Compound & Functional & Remark & Result \\
\hline
the reaction TaCl5* + H* → TaCl4* + HCl* on Al-terminated Al3Ta(110) & r2SCAN+rVV10//rev-vdW-DF2 & this method puts whole depositions too far uphill; the program warned about an electronic state & reaction energy at infinite separation of the adsorbed species 0.46 eV \\
gas-phase dissociation MoCpMe(CO) → MoCp(CO) + CH3 & B2GP-PLYP-D3(BJ)//ωB97X-D3(BJ) & not checked against measurements; a ground state's spin is unsure; spin-contaminated & bond dissociation energy at 0 K 2.31 eV \\